With ωB97X-D3(BJ), we obtain for gaseous Cr(CO)5(PF3) (name: pentacarbonyl(trifluorophosphine)chromium) a ZPE correction of 1.480 eV.

With ωB97X-D3(BJ), we obtain for gaseous Cr(C6H6)(CO)3 (name: (benzene)tricarbonylchromium) a ZPE correction of 3.552 eV.

With ωB97X-D3(BJ), we obtain for gaseous SbCl2(OtBu)⁺ (doublet, cation of: (tert-butoxo)dichloroantimony) (remark: the ion is at best metastable) a ZPE correction of 3.444 eV.

With ωB97X-D3(BJ), we obtain for gaseous PtCpMe3⁻ (doublet, rearranged, anion of: (cyclopentadienyl)trimethylplatinum) a ZPE correction of 5.183 eV.

With ωB97X-D3(BJ), we obtain for gaseous Cr(C2Me2)(CO)4⁻ (doublet, anion of: (2-butyne)tetracarbonylchromium) a ZPE correction of 3.251 eV.

With ωB97X-D3(BJ), we obtain for gaseous VCpF⁻ (quintet, anion of: (cyclopentadienyl)fluorovanadium) (remark: a ground state's spin is unsure; the ion is at best metastable) a ZPE correction of 2.308 eV.

With ωB97X-D3(BJ), we obtain for gaseous Zr(OMe)4(PH3)⁻ (doublet, anion of: tetramethoxo(phosphine)zirconium) (remark: the ion is at best metastable) a ZPE correction of 5.136 eV.

Calculations on gaseous Ti(NHMe)(NMe2)3⁺ (doublet, cation of: tris(dimethylamido)(methylamido)titanium) with ωB97X-D3(BJ) yield a ZPE correction of 8.188 eV.